phosphosilicate glass with one P to eight Si (modelled as Si32P4O74), reaction P=O + H2O → P(OH)-OH of one molecule with one P=O bond, at one 1.45 Å bond picked as typical, with the attacked P bonded to O at 1.45, O at 1.57, O at 1.57 and O at 1.58 Å, and the double bond's O to 1 P by r²SCAN+rVV10 (remark: not checked against measurements; the glass is a bond-switching model) => energy of the molecule beside the bond before it reacts (relative to the free gas and the empty glass) -0.49 eV
a-Nb$_2$O$_5$, reaction Nb-O + H2O → Nb-OH + H-O of one molecule with one Nb-O bond, for one 3.99 Å Nb–O bond chosen for its low-energy transition state, attacked Nb coordinated by 6 O, leaving O by 2 Nb, Nb–O–Nb angles 55° and 167° to that bond by r²SCAN+rVV10 (remark: this method missed its lab check on reaction energies; a learned potential made the glass; other bonds change too; the search is unsure in glasses with a metal; the molecule splits at another bond first; the attacked bond doesn't fully break; counted from a lower form of the glass) => reaction energy (from the free gas and the empty glass, negative if favourable) -1.06 eV
amorphous InGaZnO4 of low density (5.24 g/cm³), O atom (bonded to 2 In and 1 Zn; 3.95 Å from the defect) at interstitial H (charge +1; as a hydroxyl; nearest metals Zn at 2.4 Å, Zn at 2.5 Å, In at 2.7 Å, Ga at 3.5 Å and In at 3.6 Å) by HSE06 on r²SCAN geometries (remark: such values missed their lab check; a learned potential made the glass) => quadrupole coupling C_Q of ¹⁷O 4.06 MHz
an extra Rh atom in hydrogenated amorphous silicon nitride (SiN:H) with 20% H, charge +2, Fermi level at mid-gap, mean over cells' lowest sites by HSE06 on r²SCAN geometries (remark: not checked against measurements; the glass is a bond-switching model; the glass settled further in some cells; the guest binds to a flaw of the glass in some cells) => solution energy (against a free Rh atom) -1.29 eV